DFT results

CuPt-ordered InGaP2 (R3m) was studied in an optimally tuned hybrid (PBE-based), where its tuned share of exact exchange at short range equals 22.6 % and its spread of the Wannier function that it's tuned on equals 3.62 Å².